{"formula": "amorphous In-Ga-Zn oxide (In:Ga:Zn = 3:1:1)", "case": "O atom (bonded to 4 In; 3.19 Å from the defect) at interstitial H (charge -1; as H on metal; nearest metals In at 1.9 Å, In at 1.9 Å, Ga at 3.2 Å, Ga at 3.3 Å and Ga at 3.3 Å)", "xc": "DFT-r2SCAN", "remark": "not checked against measurements; a learned potential made the glass; usually not the lowest form at this charge; without the cell's charged background, about 0.2 eV higher per unit of positive charge; with the core hole its sign may differ", "initial-state chemical shift of the O 1s binding energy from its mean in the defect-free film [eV]": 0.35, "ΔE_B(O 1s, initial state) with respect to the same site in the defect-free cell [eV]": -0.06}
{"formula": "W2N", "sg": "I4_1/amd, #141", "case": "Ni_{N}", "xc": "DFT-r2SCAN", "remark": "not checked against measurements; the host's order may not be its lowest; the ideal crystal is unstable in this method", "solution energy of Ni relative to bulk Ni and N2 [eV]": 4.01}
{"formula": "Al3Zr", "sg": "I4/mmm", "case": "free-standing 1.94 nm thick (001) film, D023 structure, 13 atomic layers, both faces Al-terminated and cut 2.14 Å above the next Al/Zr layer, 300 K, current along [110]", "xc": "DFT-r2SCAN", "remark": "not checked against measurements", "G_ball/W [G₀/nm]": 12.8, "area-normalized ballistic conductance [×10¹⁵ S/m²]": 0.513, "specific ballistic conductance (G/A) divided by its bulk value": 1.19, "bulk-normalized conductivity (CRTA, same τ as bulk)": 1.03}
{"formula": "non-crystalline In–Ga–Zn oxide with [In]:[Ga]:[Zn] = 1:1:4", "case": "O atom (of a hydroxyl; neighbours Zn at 2.03 Å (which has 4 O), Zn at 2.12 Å (5 O), In at 2.14 Å (5 O); H at 0.995 Å; 1.0 Å from the defect) at interstitial H (charge +1; as a hydroxyl; nearest metals Zn at 2.4 Å, Zn at 2.4 Å, Zn at 2.4 Å, Zn at 2.6 Å and In at 2.7 Å)", "xc": "LAK on r2SCAN geometries", "remark": "such values missed their lab check; a learned potential made the glass; includes a lasting rearrangement of the glass", "oxygen-17 quadrupolar coupling C_Q [MHz]": -4.91, "asymmetry parameter of the nuclear quadrupole interaction": 0.64}
{"formula": "beta-Si3N4", "case": "Al_{Si}–Si_{N} complex, charge +1, spin 1/2, on the N site with 3 Si at a mean 1.73 Å, about C1 symmetry, nucleus: N with 3 Si at 1.72 to 1.73 Å, 3.09 Å from the atom with the most spin", "xc": "DFT-HSE06", "remark": "this charge is never the stable one", "¹⁴N A-tensor eigenvalue of smallest magnitude [MHz]": 8.46, "¹⁴N HFC principal value A_ii (second largest in magnitude) [MHz]": 8.58, "A(¹⁴N) principal value (largest in magnitude) [MHz]": 15.0, "core polarisation term of the ¹⁴N isotropic HFCC [MHz]": -1.96}
{"formula": "interstitial Mo in amorphous Ga2O3", "case": "ground-state site in each structural model, averaged over models", "xc": "DD-PBE0 on r2SCAN geometries", "remark": "not checked against measurements; a learned potential made the glass; charge or spin leaves the guest in some cells; an electronic state is unsure; this method may prefer other sites", "charge-state transition level (3+/5+) referenced to the VBM [eV]": 2.76}
{"formula": "defective SrZrO3 in the perovskite structure with 1 Sr vacancy and 2 Zr-site Nb per 8 f.u.", "case": "lowest-energy configuration found, zero stress, space group P1, pseudocubic axes with a ≤ b ≤ c", "xc": "DFT (LDA)", "remark": "not checked against measurements; the cell is polar, so this may be a frozen ferroelectric's response; includes local shifts around the defects", "point-charge polarization with formal ionic charges [μC cm⁻²]": 5.3}
{"formula": "wurtzite GaN", "case": "Ge_{Ga}–V_{N} complex, charge +1, spin 1/2, about C3v symmetry, nucleus: Ga with 4 N at 1.94 to 1.97 Å, 3.18 Å from the atom with the most spin, mean of 6 alike", "xc": "PBEsol on HSE06 geometries", "e²qQ/h for ⁶⁹Ga [MHz]": 7.85, "integrated spin magnetization in the atom's Voronoi volume [electrons]": 0.001}
{"formula": "the reaction Co(acac)3* → Co(CH3C(O)CHC(CH2)O)(acac)2* + H* on Si-terminated CoSi2(111) precovered with 16.1 Si per nm²", "case": "1.49 nm² cell, acac: acetylacetonate", "xc": "rev-vdW-DF2", "remark": "this method missed its lab check on clean surfaces' barriers", "activation energy from the adsorbed reactant [eV]": 2.00, "apparent activation energy relative to the gas-phase reactant [eV]": 0.33}
{"formula": "iodine-passivated Ge(100)-2×1 surface with one iodine atom on each dimer atom", "case": "etch step (*Ge)2(*GeI)GeI + I2(g) → (*Ge)(*GeI)GeI2 + *GeI (I2 breaking the Ge-Ge back bond), cell area 1.28 nm²", "xc": "HSE06-D3(BJ)//r2SCAN+rVV10", "remark": "r2SCAN+rVV10 missed its lab check on barriers; a barrierless path may exist; a higher saddle may lie on the way; a lower path may exist; its electronic state is in doubt; the saddle may be that of another motion", "forward barrier from the adsorbed state [eV]": 1.93, "relative TS energy (separated reactants = 0) [eV]": 1.49, "reverse barrier [eV]": 0.56, "overall activation energy (maximum energy increase from any state to any subsequent state) [eV]": 1.93}
{"formula": "O out-diffusion at the Al-terminated (110) face of γ-TiAl", "case": "indices of the four-atom cell, the most weakly bound atom of an adsorbed layer of 10.2 O atoms/nm² (7 per cell), with the others left on the surface, from its most stable site 2.15 to 5 Å deep to that up to 2.15 Å deep", "xc": "RPBE + harmonic transition-state theory on rescaled rev-vdW-DF2 geometries and vibrations", "remark": "not checked against measurements", "lg(k/s⁻¹) at 200 °C": 2.9, "lg(k/s⁻¹) at 300 °C": 4.7, "lg(k/s⁻¹) at 400 °C": 5.9}
{"formula": "atomic I adsorbed on Si-terminated tetragonal WSi2(112) precovered with 4.8 Cl per nm²", "case": "1.24 nm² cell", "xc": "RPBE//rev-vdW-DF2", "remark": "the same calculation in rev-vdW-DF2 missed its lab check on clean surfaces; the surface itself rearranges; the layer rearranges into a higher form than its reference, and a lower one may exist", "adsorption energy, with more negative values meaning stronger binding [eV]": -1.14, "ΔΔE_ads vs. clean surface (positive = weaker binding) [eV]": 1.22}
{"formula": "•Ge≡O3 defect near the GeO2/Ge(001) interface", "case": "3.7 Å into the amorphous GeO2 from interface 2, total charge 0, reaction: Ge• + H2O → Ge-OH + H", "xc": "RPBE", "remark": "one path at one site in one model; the released atom ends up bonded, not free; the reactants have a lower arrangement; not checked against measurements", "forward reaction barrier [eV]": 1.70, "energy change of the reaction (products minus reactants) [eV]": 0.14}
{"formula": "non-crystalline In–Ga–Zn oxide with [In]:[Ga]:[Zn] = 5:1:6", "case": "Zn atom (bonded to 4 O; 3.26 Å from the defect) at interstitial H (charge +1; as a hydroxyl; nearest metals Ga at 2.6 Å, In at 2.7 Å, In at 2.8 Å, In at 2.9 Å and Zn at 3.3 Å)", "xc": "HSE06 on r2SCAN geometries", "remark": "such values missed their lab check; a learned potential made the glass; the sign means little, as η is near 1", "⁶⁷Zn NQCC (C_Q) [MHz]": 17.6}
{"formula": "the reaction SiH2OC(CH3)(CHC(CH3)(O))* → acac* + SiH2* on Rh(100)", "case": "acac: acetylacetonate", "xc": "RPBE//rev-vdW-DF2", "remark": "the saddle is mainly another motion than the bond's breaking; a reactant or product has no intact minimum; further bonds break past the saddle", "activation energy from the adsorbed reactant [eV]": 0.09}
{"formula": "otherwise H-covered Si(001)-2×1", "case": "band of the Si-H stretch of SiH3 bonded to C (2 modes per cell) at the reacting site after the step Si2H6(g) → SiH3* + SiH3* (at the two atoms of one dimer (bare Si and bare C)), 2.4 nm² cell", "xc": "rev-vdW-DF2", "remark": "the product may have lower forms", "intensity-weighted band center in the harmonic approximation [1/cm]": 2129}